| compound | system | functional | remark | result |
|---|---|---|---|---|
| Ru(0001) slab with H adatoms in threefold fcc sites at full monolayer coverage | N atom (in a molecule with no bond to the surface; bonded to H, C and N) of intact adsorbed benzotriazole, adsorbed at an areal density of 0.99/nm² | r²SCAN+rVV10 | - | d_N-H 1.01 Å; d_N-C 1.36 Å; N–N bond length 1.36 Å; z − z(top heavy atom of the adsorbate-free surface) 3.7 Å |
| Mo(110) slab with a p(2×1) array of O adatoms in threefold-coordinated hollows (½ monolayer) | N atom (in C8H21N2Si; bonded to H, C and Si) of reacted SiH2(NHtBu)2 (split into C8H21N2Si (on O) and H (on Mo)), adsorbed at an areal density of 0.55/nm² | r²SCAN+rVV10 | other products may be lower | d_N-H 1.01 Å; d_N-C 1.48 Å; d_N-Si 1.68 Å; z − z(top heavy atom of the adsorbate-free surface) 2.6 Å |
| β-Si3N4(0001) surface with 6.0 NH2 and 6.0 NH groups per nm² | surface N atom (bonded to H and Si, and to Si of the adsorbate; donating an H bond to N; level with the adsorbate-free surface's top heavy atom) beside the adsorbed product of the step N-Si(SiCl3)Cl2* + H → N-Si(SiCl3)Cl* + HCl (earlier: Si2Cl6 binds at N-H and loses Cl as HCl; SiCl3 = trichlorosilyl), adsorbed at an areal density of 0.67/nm² | r²SCAN+rVV10 | the product may have lower forms | d_N-H 1.04 Å; d_N-Si 1.75 Å; substrate–adsorbate bond distance d(N–Si) 1.69 Å; H···acceptor distance of the hydrogen bond donated to N 1.85 Å |